Computed values

- W5MoN6 in P-6m2, at 20 GPa: PET-OMAD-S (machine-learned potential) atomic volume 9.6 Å³/atom
- InPd6Au in P4/mmm: DFT-PBE DOS within ~0.2 eV of EF 0.912 states/eV per atom